Calculated properties

Calculations on a Zn atom (bonded to 4 O; 2.58 Å from the defect) at interstitial H (charge -1; as H on metal; nearest metals Zn at 1.7 Å, Zn at 1.8 Å, Zn at 2.5 Å, Zn at 2.6 Å and Zn at 3.0 Å) in amorphous In-Zn oxide (In:Zn = 1:3) with r2SCAN (remark: not checked against measurements; a learned potential made the glass; usually not the lowest form at this charge; includes a lasting rearrangement of the glass; without the cell's charged background, about 0.2 eV higher per unit of positive charge; with the core hole its sign may differ) yield an initial-state Zn 1s binding-energy shift (relative to its element's mean in the defect-free film) of 0.03 eV and an initial-state Zn 1s binding-energy shift (relative to the same atom without the defect) of 0.15 eV. With r2SCAN, we obtain for a Zn atom (bonded to 4 O; 3.53 Å from the defect) at an O vacancy (charge +2; the missing O was bonded to 1 In, 1 Ga and 1 Zn; nearest metals In at 2.3 Å, Zn at 2.4 Å, Ga at 2.7 Å, Zn at 2.9 Å and Zn at 3.5 Å) in amorphous InGaZnO4 of low density (4.75 g/cm³) (remark: not checked against measurements; a learned potential made the glass; includes a lasting rearrangement of the glass; without the cell's charged background, about 0.2 eV higher per unit of positive charge; with the core hole its sign may differ) an initial-state Zn 1s binding-energy shift (relative to its element's mean in the defect-free film) of 0.45 eV and an initial-state Zn 1s binding-energy shift (relative to the same atom without the defect) of -0.08 eV. With r2SCAN, we obtain for a Zn atom (bonded to 5 O; 2.42 Å from the defect) at interstitial H (charge -1; as a hydroxyl; nearest metals Zn at 2.4 Å, In at 2.7 Å, Ga at 2.7 Å, Zn at 2.7 Å and In at 2.8 Å) in amorphous mixed oxide of indium, gallium and zinc in the atomic proportions 1:3:2 (remark: not checked against measurements; a learned potential made the glass; metals trap two of the electrons, and in HSE06 such forms are almost never as stable as charge +1; includes a lasting rearrangement of the glass; without the cell's charged background, about 0.2 eV higher per unit of positive charge; with the core hole its sign may differ) an initial-state Zn 1s binding-energy shift (relative to its element's mean in the defect-free film) of -0.35 eV and an initial-state Zn 1s binding-energy shift (relative to the same atom without the defect) of -0.29 eV. With r2SCAN, we obtain for a Zn atom (bonded to 4 O; 2.52 Å from the defect) at interstitial H (charge -1; as a hydroxyl; nearest metals Zn at 2.5 Å, Zn at 2.6 Å, Zn at 2.6 Å, In at 2.9 Å and In at 2.9 Å) in amorphous mixed oxide of indium, gallium and zinc in the atomic proportions 5:1:3 (remark: not checked against measurements; a learned potential made the glass; metals trap two of the electrons, and in HSE06 such forms are almost never as stable as charge +1; includes a lasting rearrangement of the glass; without the cell's charged background, about 0.2 eV higher per unit of positive charge; with the core hole its sign may differ) an initial-state Zn 1s binding-energy shift (relative to its element's mean in the defect-free film) of 0.00 eV and an initial-state Zn 1s binding-energy shift (relative to the same atom without the defect) of -0.23 eV. Calculations on a Zn atom (bonded to 4 O and 1 H; to 4 O without the defect; 2.15 Å from the defect) at an O vacancy holding one H (charge -1; as H on metal; the missing O was bonded to 2 Ga and 2 Zn; nearest metals Ga at 1.4 Å, Ga at 1.7 Å, Ga at 2.1 Å, Ga at 3.0 Å and Ga at 3.6 Å) in amorphous Ga-Zn-O with Ga:Zn = 5:1 with r2SCAN (remark: not checked against measurements; a learned potential made the glass; metals trap two of the electrons, and in HSE06 such forms are almost never as stable as charge +1; without the cell's charged background, about 0.2 eV higher per unit of positive charge; with the core hole its sign may differ) yield an initial-state Zn 1s binding-energy shift (relative to its element's mean in the defect-free film) of -0.61 eV and an initial-state Zn 1s binding-energy shift (relative to the same atom without the defect) of -0.31 eV. With r2SCAN, we obtain for a Zn atom (with a share of the trapped electrons; neighbours O at 1.98, 2.00 and 2.02 Å; nearest metal Zn at 2.52 Å; 1.86 Å from the defect) at an O vacancy (charge 0; the missing O was bonded to 4 Zn; nearest metals Zn at 1.5 Å, Zn at 1.8 Å, Zn at 1.9 Å, Zn at 3.2 Å and Zn at 3.3 Å) in amorphous mixed oxide of indium, gallium and zinc in the atomic proportions 1:1:4 (remark: not checked against measurements; a learned potential made the glass; with the core hole its sign may differ) an initial-state Zn 1s binding-energy shift (relative to its element's mean in the defect-free film) of 0.57 eV and an initial-state Zn 1s binding-energy shift (relative to the same atom without the defect) of 0.72 eV. With r2SCAN, we obtain for a Zn atom (bonded to 4 O; to 6 O without the defect; 3.44 Å from the defect) at an O vacancy holding one H (charge -1; as H on metal; the missing O was bonded to 2 In, 1 Ga and 1 Zn; nearest metals In at 2.0 Å, Zn at 2.0 Å, Ga at 2.5 Å, In at 2.6 Å and Zn at 3.1 Å) in amorphous mixed oxide of indium, gallium and zinc in the atomic proportions 1:3:6 (remark: not checked against measurements; a learned potential made the glass; the structure isn't a minimum in HSE06; metals trap two of the electrons, and in HSE06 such forms are almost never as stable as charge +1; includes a lasting rearrangement of the glass; without the cell's charged background, about 0.2 eV higher per unit of positive charge; with the core hole its sign may differ) an initial-state Zn 1s binding-energy shift (relative to its element's mean in the defect-free film) of -0.08 eV and an initial-state Zn 1s binding-energy shift (relative to the same atom without the defect) of 0.14 eV. Calculations on a Zn atom (bonded to 4 O; 3.49 Å from the defect) at an O vacancy holding two H (charge +2; as one H on metal and a hydroxyl; the missing O was bonded to 1 In and 3 Zn; nearest metals Zn at 1.9 Å, Zn at 2.2 Å, In at 2.3 Å, Zn at 2.8 Å and Zn at 3.1 Å) in amorphous In-Zn-O with In:Zn = 1:5 with r2SCAN (remark: not checked against measurements; a learned potential made the glass; without the cell's charged background, about 0.2 eV higher per unit of positive charge; with the core hole its sign may differ) yield an initial-state Zn 1s binding-energy shift (relative to its element's mean in the defect-free film) of -0.18 eV and an initial-state Zn 1s binding-energy shift (relative to the same atom without the defect) of 0.10 eV.